Calculated properties

We ran r2SCAN+rVV10 on V(100) grown on YSe(100) and found that its work of separation W_sep is 1.95 J m-2, its minimum atom–atom distance between film and substrate is 2.75 Å and its work function difference (V minus YSe) is 1.56 eV. We ran r2SCAN+rVV10 with HSE06 band edges on Pnma SrIn2O4(101) on R-3m RbLuO2(10-14), fit 2 and found that its valence-band edge of SrIn2O4 above that of RbLuO2 is -0.272 eV and its conduction-band edge of SrIn2O4 above that of RbLuO2 is -1.95 eV. We ran r2SCAN+rVV10 with HSE06 band edges on SnO(001) deposited on tetragonal PbTiO3(210) and found that its valence-band edge of SnO above that of PbTiO3 is 1.60 eV and its conduction-band edge of SnO above that of PbTiO3 is -1.01 eV. We ran r2SCAN+rVV10 with HSE06 band edges on CuBS2(101) deposited on MgTe2(100) and found that its valence-band edge of CuBS2 above that of MgTe2 is 0.253 eV and its conduction-band edge of CuBS2 above that of MgTe2 is 1.25 eV. When R-3m PdCoO2(01-12) on Fm-3m Ir2P(110) is calculated with r2SCAN+rVV10, the work of separation W_sep is 2.14 J m-2, the minimum atom–atom distance between film and substrate is 2.06 Å and the work function difference (PdCoO2 minus Ir2P) is 0.105 eV. When Si2CN4(100) deposited on MnO2(100) is calculated with r2SCAN+rVV10 with HSE06 band edges, the valence-band edge of Si2CN4 above that of MnO2 is 0.980 eV and the conduction-band edge of Si2CN4 above that of MnO2 is 4.97 eV. When CdCl2 on Bi2Te2S is calculated with r2SCAN+rVV10 with HSE06 band edges, the conduction-band edge of CdCl2 above that of Bi2Te2S is 1.36 eV. When a (11-20)-oriented surface of ordered Bi2Se1.5S1.5 [R3m] is calculated with r2SCAN+D4, the E_surf is 0.53 J m-2. We ran r2SCAN with hybrid band edges on an a-Sc2Ti2O7 gate dielectric on 4H-SiC (remark: a learned potential made the glass) and found that its valence-band edge of 4H-SiC above that of Sc2Ti2O7 is 2.15 eV. We ran r2SCAN+rVV10 on LaPt2(111) grown on CoSi2(111) and found that its work of separation W_sep is 2.80 J m-2, its minimum atom–atom distance between film and substrate is 2.29 Å and its work function difference (LaPt2 minus CoSi2) is -1.83 eV. We ran r2SCAN+rVV10 with HSE06 band edges on a TiRu(110)/Bi2Se3O10(100) stack (remark: this method failed a lab check: a barrier's change between two metals on one substrate) and found that its Schottky barrier to the conduction band is 1.56 eV and its Schottky barrier to the valence band is 3.13 eV. We ran r2SCAN+rVV10 with HSE06 band edges on ScPdSb(110) deposited on SnO2(110) and found that its valence-band edge of ScPdSb above that of SnO2 is 3.62 eV and its conduction-band edge of ScPdSb above that of SnO2 is 1.17 eV. When P-43m Cu3NbS4(110) on Pn-3m Cu2O(110) is calculated with r2SCAN+rVV10, the work of separation W_sep is 0.960 J m-2, the minimum atom–atom distance between film and substrate is 1.89 Å and the dipole potential step across the interface is -0.727 eV. We ran r2SCAN+rVV10 with HSE06 band edges on Ag(001) in contact with rhombohedral perovskite-type LaAlO3(10−10) and found that its Schottky barrier to the conduction band is 1.64 eV. We ran r²SCAN on Ti4ZnN2 [R-3m] and found that its V/N is 12.7 Å³ per atom. We ran r2SCAN+rVV10 on Mo3Ge(100) grown on ferroelectric orthorhombic ZrO2(110), lattice match 3 and found that its minimum atom–atom distance between film and substrate is 1.97 Å and its dipole potential step across the interface is 1.36 eV.